First-principles data

crystal & symmetry & case & functional & remark & result \\
\hline
monoclinic hafnia & - & Ca–H defect pair (Ca$_{Hf}$–H$_{i}$), net magnetization 1 μB (q = 0), 0 μB (q = -1) & HISS & one charge is never the lowest (negative U); such values missed their lab check & E$_{em}$ for electron capture at q = 0 (vertical, if radiative) 3.79 eV \\
monoclinic ZrO2 & P21/c & C on O's site next to Mg on Zr's site, charge 0, spin 1, on the O site with 3 Zr at a mean 2.09 Å, about C1 symmetry, nucleus: Mg with 6 O at 2.00 to 2.34 Å and 1 C at 2.40 Å, part of the defect, 2.4 Å from the atom with the most spin & DD-PBE0 on HSE06 geometries & the isotropic part lacks core polarization & isotropic HFCC of magnesium-25 1.04 MHz; b(²⁵Mg) = (A∥ − a)/2 -0.28 MHz \\
amorphous Ta$_2$O$_5$ with 4.7 OH groups/nm² & - & surface Ta atom (bonded to 5 O, and to N of the adsorbate; 3.7 Å below the adsorbate-free surface's top heavy atom) beside the adsorbed product of the step O-Ti(NMe2)3* + H2O → O-Ti(NMe2)2(OH)* + HNMe2 (earlier: Ti(NMe2)4 binds at O-H and loses NMe2 as HNMe2), surface coverage 0.79 nm⁻² & r2SCAN ΔSCF on r2SCAN+rVV10 geometries & its lab check passed, but had no case like this; one small patch, and a learned potential made the glass; the surface is metastable, as it has a lower form; its calibration, in a metal, may not carry over; the product may have lower forms; less sure for a transition metal in a compound & E$_B$(Ta 4f7/2) (adsorbate-free surface E$_{vac}$ = 0, calibrated to one experimental line) 30.73 eV \\
polar Pca2₁ ZrO$_2$ with cation-site La and anion-site Cl fractions of 6.25% and 3.12% respectively & - & zero stress, one Zr$_{30}$La$_2$O$_{62}$Cl$_2$ SQS supercell, coherent switching, oxygen moving across the cation planes, Pbcm pathway & r2SCAN+rVV10 & not checked against measurements & polarization switching barrier 106.9 meV per formula unit; energy difference between the reversed and initial states at fixed dopant positions 26.5 meV per formula unit; ½ΔP on switching, c-axis component 61.5 μC cm⁻² \\
near-interface N_O in an a-HfO$_2$/a-InGaZn$_4$O$_7$ stack & - & layer: amorphous InGaZn$_4$O$_7$, distance from interface 2: 0.8 Å, bonded atoms: 1 Hf + 1 In + 2 Zn & HSE06 & one site in one model & total spin magnetic moment (q = +4) 1 μB; nearest-neighbor distance of the N atom, to O, charge state +4 1.320 angstrom; IAO charge on the nitrogen atom (q = +4) 0.08 e; Hirshfeld spin moment of the N atom carrying the most spin, charge state +4 0.52 μB \\
wurtzite AlN & P63mc & B on Al's site next to O on N's site, charge -1, C1 but nearly Cs symmetry, atom: the defect's O, with 3 Al as neighbours & r2SCAN & - & on-site force constant along the stiffest axis (all other atoms fixed) 22.4 eV/Å²; on-site force constant along the intermediate principal axis (all other atoms fixed) 20.8 eV/Å²; lowest eigenvalue of the single-atom Hessian (all other atoms frozen) 8.35 eV/Å² \\
GaAs (F-43m) with Pb on 6.25% of the Ga sites (1.4×10²¹ cm⁻³) & - & periodic array of neutral dopants, at the undoped r2SCAN lattice, no spin-orbit coupling & TASK on r2SCAN geometries & not checked against measurements; its carriers are neither clearly free nor bound & calculated average majority-spin in-gap impurity band energy relative to the VBM 1.25 eV; calculated lower edge of the spin-up (majority) impurity band in the bandgap relative to E$_V$ 0.71 eV; calculated upper edge of the majority-spin impurity band in the gap, measured from the valence band maximum 1.38 eV; proportion of majority-spin in-gap impurity band states occupied by electrons 92 %; proportion of the impurity-induced majority-spin gap states residing on lead 27 %; contribution of the atoms neighboring Pb to the majority-spin in-gap impurity band 48 % \\
amorphous Ga-Zn oxide (Ga:Zn = 1:2) & - & Zn atom (bonded to 4 O; to 5 O without the defect; 2.70 Å from the defect) at interstitial H (charge -1; as a hydroxyl; nearest metals Zn at 2.2 Å, Zn at 2.4 Å, Zn at 2.4 Å, Zn at 2.4 Å and Zn at 2.7 Å) & r2SCAN & such values missed their lab check; a learned potential made the glass; metals trap two of the electrons, and in HSE06 such forms are almost never as stable as charge +1; includes a lasting rearrangement of the glass & electric quadrupole interaction constant C_Q(⁶⁷Zn) -16.7 MHz; η (EFG) 0.24 \\
InN(0001) surface with spectator H adatoms away from the reaction site & - & reaction SiH2Cl2(g) + NH2* → NH(SiH2Cl)* + HCl(g) (exchange with a surface group; the two bonds swap partners) at a surface In atom, three-quarters of the surface atoms H-terminated, an adjacent In among them, A = 1.30 nm² per cell & r2SCAN+rVV10 & not checked against measurements; a higher saddle may lie on the way; the saddle may be that of another motion; the surface rearranged as it relaxed & transition-state energy relative to an intermediate 2.03 eV; E$_{TS}$ − E(separated reactants) -0.10 eV; backward barrier from an intermediate 2.00 eV; effective energy barrier including the desorption step (largest climb from any state to any later state) 2.16 eV \\
HfZrO$_4$ (HZO) & Pc & F–W defect pair (F$_{O}$–W$_{Hf}$), polar orthorhombic phase, Hf and Zr in alternate (001) planes, charge -1, spin 1, on the O site with 2 Hf and 1 Zr at a mean 2.11 Å, about C1 symmetry, nucleus: Zr with 7 O at 2.07 to 2.34 Å and 1 W at 2.81 Å, 2.81 Å from the atom with the most spin & DD-PBE0 on HSE06 geometries & hardly checked against measurements for such a metal; the isotropic part lacks core polarization & ⁹¹Zr anisotropic hyperfine coupling constant b (A∥ = a + 2b) 1.66 MHz \\
the gas-phase dissociative ionization e⁻ + GeMe3Et → GeMe3⁺ + C2H5 + 2 e⁻ & - & - & CCSD(T)//ωB97X-D3(BJ) & not checked against measurements & reaction threshold energy from thermochemistry at 0 K 9.67 eV \\
SiH$_3$ on 1 ML H-capped Si(111) (one H atop each top Si) & - & coverage 0.87 per nm², reacted: SiH4 (with H from the surface, unbound) & rev-vdW-DF2//r2SCAN+rVV10 & not checked against measurements; other products may be lower & energy of reactive adsorption from the gas phase, negative for exothermic adsorption -0.73 eV \\
TaN (tantalum nitride) & P$\bar{6}$m2 & Be impurity, chemical potentials bounded by the elemental phases or spontaneous vacancy formation, competing compounds not considered & r2SCAN & not checked against measurements & activation energy for interstitial diffusion at equilibrium under Ta-rich conditions, referenced to the most stable site 4.45 eV; activation energy for interstitial diffusion at equilibrium under N-rich conditions, referenced to the most stable site 6.67 eV \\
wurtzite GaN & P63mc & Mn on Ga's site next to Sn on Ga's site, charge +1, spin 2, about C1 symmetry, nucleus: Ga with 4 N at 1.94 to 1.95 Å, 3.12 Å from the atom with the most spin, mean of 2 alike & HSE06 & the isotropic part lacks core polarization & Fermi contact term for ⁶⁹Ga 13.9 MHz; axial hyperfine coupling constant b of ⁶⁹Ga (with A∥ = a + 2b) 0.95 MHz \\
zinc-blende gallium arsenide & - & N–Si defect pair (N$_{As}$–Si$_{Ga}$), charge 0, spin 1/2, about Cs symmetry, nucleus: As with 1 Si at 2.45 Å and 3 Ga at 2.48 to 2.51 Å, 2.45 Å from the atom with the most spin, mean of 2 alike & PBEsol on HSE06 geometries & this charge is never the stable one; probably depends on the cell's size; rough, as it's sensitive to the k-mesh; the isotropic part lacks core polarization; in a test radical the isotropic part was over 25% off the all-electron value & Fermi contact hyperfine constant of ⁷⁵As 114 MHz; ⁷⁵As dipolar hyperfine coupling A$_{dip}$ (A∥ = A$_{iso}$ + 2A_dip) 4.34 MHz \\
F-terminated amorphous Al$_2$O$_3$ (7.2 F nm⁻²) & - & C atom (bonded to 3 H and C; one of 3 alike) of intact adsorbed GaEt3, surface coverage 0.90 nm⁻² & r2SCAN ΔSCF on r2SCAN+rVV10 geometries & not checked against measurements; one small patch, and a learned potential made the glass; the surface is metastable, as it has a lower form; a bond of the surface opens & BE(C 1s) − BE(C 1s of C bonded to 3 H and C in gaseous GaEt3) 0.45 eV; initial-state part of the C 1s shift (relative to C bonded to 3 H and C in gaseous GaEt3) 1.19 eV; ΔE$_{FS}$(C 1s) relative to C bonded to 3 H and C in gaseous GaEt3 -0.74 eV \\
the reaction Zr(CH3CH(CH2)CH3)Br3* + H* → ZrBr3* + CH3CH(CH3)CH3* on Al-terminated D023-ZrAl3(110) & - & - & rev-vdW-DF2 & - & length of the breaking Zr-C bond in the transition state 2.43 angstrom; C-H bond length in the transition state (forming bond) 1.54 angstrom; ν‡ (magnitude of the imaginary frequency, fixed slab) 841 1/cm; net QTAIM charge on the adsorbate in the transition state -1.40 e; zero-point energy contribution to the forward activation barrier -0.01 eV \\
CuCl$_2$(001) & - & reaction Cu(acnac)* + Cl* → Cu vacancy + CuCl(acnac)(g) (acnac = 4-iminopent-2-en-2-olate) at a top Cu atom (originally bonded to 4 Cl), 1.67 nm² slab cell & rev-vdW-DF2//r2SCAN+rVV10 & not checked against measurements; a lower magnetic state may exist; its electronic state is in doubt & E$_{des}$(etch product) 2.04 eV \\
amorphous InGaZnO_x (In/Ga/Zn molar ratio 3/2/1) & - & O atom (bonded to 3 In and 1 Zn; 3.18 Å from the defect) at an O vacancy holding two H (charge 0; as two H on metals; the missing O was bonded to 1 In, 1 Ga and 1 Zn; nearest metals Ga at 1.8 Å, Zn at 1.9 Å, In at 2.2 Å, Ga at 3.2 Å and Ga at 3.5 Å) & LAK on r2SCAN geometries & such values missed their lab check; a learned potential made the glass & ¹⁷O NMR quadrupolar coupling parameter C_Q 2.06 MHz \\
amorphous InGaZnO_x (In/Ga/Zn molar ratio 1/4/1) & - & O atom (neighbours Ga at 1.84 Å (which has 4 O), Ga at 1.97 Å (3 O), In at 2.14 Å (6 O); 2.52 Å from the defect) at an O vacancy with one H 2.6 Å away (charge -1; as H on metal; the missing O was bonded to 1 In and 2 Ga; the metals nearest to the vacant site are Ga at 1.4 Å, In at 1.9 Å, Ga at 2.1 Å, Zn at 3.1 Å and Ga at 3.4 Å) & HSE06 on r2SCAN geometries & such values missed their lab check; a learned potential made the glass; metals trap two of the electrons, and in HSE06 such forms are almost never as stable as charge +1 & ¹⁷O NMR quadrupolar coupling parameter C_Q 5.76 MHz; η (EFG) 0.23 \\
a-Ga-Zn-O (cation ratio Ga:Zn = 1:5) & - & Zn atom (bonded to 4 O; 3.43 Å from the defect) at an O vacancy holding one H (charge +1; as H on metal; the missing O was bonded to 1 Ga and 3 Zn; nearest metals Zn at 1.7 Å, Zn at 2.1 Å, Zn at 2.2 Å, Ga at 3.0 Å and Zn at 3.4 Å) & HSE06 on r2SCAN geometries & such values missed their lab check; a learned potential made the glass & electric quadrupole interaction constant C_Q(⁶⁷Zn) 32.2 MHz \\
polar Pca2₁ ZrO$_2$ containing Lu on 6.25% of cation sites together with compensating O-site vacancies on 1.56% of O sites & - & (001) film, 0% biaxial strain, Zr$_{30}$Lu$_2$O$_{63}$ SQS cell, homogeneous polarization switching via Pbcm with O crossing the cation planes & r2SCAN+rVV10 & this method missed its lab check; real films switch at far lower fields & intrinsic E$_c$ from the steepest slope of the path (forward) 15.6 MV/cm; intrinsic coercive field from the maximum slope of the switching path, backward 14.7 MV/cm \\
Ge(100) 2×1 with each dimer SH-capped on one atom and H-capped on the other, the SH-capped atoms all on the same side of the row & - & etch step (*Ge)2(*GeH)Ge(SH) + HF(g) → (*Ge)2GeF(SH) + *GeH2 (HF breaking the Ge-Ge dimer bond), the site Ge atom begins bonded to S at 2.26 Å and to Ge at 2.45, 2.46, 2.50 Å, 1.28 nm² lateral cell & r2SCAN+rVV10 & - & zero-point correction to the activation barrier from the adsorbed state -0.09 eV; ZPE correction to the transition-state energy (vs. separated reactants) -0.02 eV; zero-point energy change upon adsorption prior to reaction 0.07 eV; reaction ZPE change, ΔZPE_rxn (product minus separated reactants) 0.01 eV \\
single Au adatom on bare rutile TiO2(110) & - & - & HSE06+D3(BJ)//r2SCAN+rVV10 & the same calculation in r2SCAN+rVV10 missed its lab check on metal adatoms; depends on the slab's thickness & ΔE$_{ads}$ from the free atom (negative = exothermic) -0.801 eV \\
(C_S)_2 complex on adjacent sites across the thickness of a free-standing 2H-WS$_2$ single layer & - & - & dielectric-dependent range-separated hybrid r2SCAN & - & favoured charge state q for E$_F$ in the middle of the gap -1 e; highest accessible stable charge state q 1 e; most negative stable charge state -2 e \\
dissociation of adsorbed Ni(PF$_3$)$_4$ into adsorbed Ni(PF$_3$)$_3$ and PF$_3$ on the Ni/Si-terminated NiSi(111) surface bearing 3.9 I atoms per nm² & - & slab cell with a surface area of 1.54 nm² & rev-vdW-DF2 & - & length of the breaking Ni-P bond in the transition state 3.17 angstrom; ν‡ (magnitude of the imaginary frequency, fixed slab) 82 1/cm; net QTAIM charge on the adsorbate in the transition state -0.16 e; zero-point energy contribution to the forward activation barrier -0.06 eV \\
bulk MnCl2 & R-3m & etch reaction MnCl2(s) + 2 HNMe2(g) → Mn(NMe2)2(g) + 2 HCl(g) & HSE06-D3(BJ)//r2SCAN+rVV10 & only r2SCAN+rVV10 has a lab check's verdict & ΔE$_{overall}$ per atom removed 5.26 eV \\
reaction HfCpCl3* → HfCl3* + (Cp)* on Si-terminated HfSi(210) (axes b < c < a) & - & - & rev-vdW-DF2 & DFT didn't follow the whole path & length of the breaking Hf-C bond in the transition state 3.24 angstrom; ν‡ (magnitude of the imaginary frequency, fixed slab) 81 1/cm; net QTAIM charge on the adsorbate in the transition state -0.87 e; zero-point energy contribution to the forward activation barrier -0.08 eV \\
shorted metal-ferroelectric-metal structure of Pca2_1 ZrO$_2$(111) with Ru(0001) as top and bottom electrodes & - & 6 cation planes thick, hcp Ru strained to fit the film, abrupt single-domain model, polarization counted from cubic fluorite, with 1/2 O added and 1/2 H added for each outermost cation at its top interface, polarized toward the top interface, at the interface that the polarization points away from & r2SCAN+rVV10 & not checked against measurements & areal density of contacts between oxygen in the film and ruthenium in the electrode 10.9 per nm²; d$_{min}$(O_film–Ru_electrode) 1.97 angstrom; ⟨d⟩ of O(film)–Ru(electrode) contacts 2.17 angstrom; areal density of contacts between zirconium in the film and ruthenium in the electrode 30.6 per nm²; d$_{min}$(Zr_film–Ru_electrode) 2.98 angstrom; ⟨d⟩ of Zr(film)–Ru(electrode) contacts 3.42 angstrom \\
amorphous In$_2$O$_3$ & - & In atom (with a share of the trapped electrons; neighbours O at 2.08, 2.09, 2.15 and 2.47 Å; nearest metal In at 2.82 Å; 4.18 Å from the defect) at interstitial H (charge -1; as a hydroxyl; nearest metals In at 2.5 Å, In at 2.6 Å, In at 2.8 Å, In at 2.9 Å and In at 3.3 Å) & HSE06 on r2SCAN geometries & such values missed their lab check, which had only other elements; a learned potential made the glass; it may ionize in a larger cell; metals trap two of the electrons, and in HSE06 such forms are almost never as stable as charge +1; the sign means little, as η is near 1 & ¹¹⁵In NQCC (C_Q) 187 MHz; η (EFG) 0.84 \\
formation of Mo(N(CH$_3$)$_2$)I3 and SiH$_3$I from MoI$_4$ and SiH$_3$N(CH$_3$)$_2$ by gas-phase ligand exchange & - & - & transition-state theory with Eckart tunneling on ωB97M-V//ωB97X-D3(BJ) & not checked against measurements & log10(k$_∞$/cm³ molecule⁻¹ s⁻¹) at 100 °C -19.1; log10(k$_∞$/cm³ molecule⁻¹ s⁻¹) at 200 °C -18.4; log10(k$_∞$/cm³ molecule⁻¹ s⁻¹) at 300 °C -17.9; log10(k$_∞$/cm³ molecule⁻¹ s⁻¹) at 400 °C -17.5 \\
adsorbed Rh(cyclo-C(CH$_2$)CHCHCHCH) on the (100) facet of rhodium & - & - & rev-vdW-DF2 & an adsorbate's ring lies on the surface, and has nearly left its metal & q$_{ads}$ (Bader) -0.18 e; ΔWF on adsorption, 1.16 nm² per adsorbate -0.86 eV; largest harmonic frequency of the adsorbed species 3096 1/cm \\